| Compound | Functional | Bulk modulus [GPa] |
|---|---|---|
| ε-Au$_{3}$In | GGA-PBEsol | 142 |